First-principles data

| Formula | Case | Method | Remark | Result |
|---|---|---|---|---|
| Sr-doped polar orthorhombic Hf0.5Zr0.5O2 (Pca2₁) with Sr on 6.25% of cation sites and charge-compensating vacancies on 3.12% of O sites | Hf15Zr15Sr2O62 SQS supercell, one configuration, matched to the polar phase's (001) plane at 0% biaxial strain, own lowest-energy orientation | r2SCAN+rVV10 | not checked against measurements | shortest pseudocubic lattice parameter 5.046 Å; bpc (apc ≤ bpc ≤ cpc) 5.113 Å; max(apc, bpc, cpc) 5.275 Å |
| reaction Rh(CH2CHCHCH2)(Cp)* → Rh(CH2CHCHCH)(Cp)* + H* on Rh(111) precovered with 12.7 H per nm² | lateral cell area: 1.57 nm² | optB88-vdW//rev-vdW-DF2 | the same calculation in rev-vdW-DF2 missed its lab check on clean surfaces' barriers | apparent activation barrier, referenced to the gas-phase reactant -0.71 eV |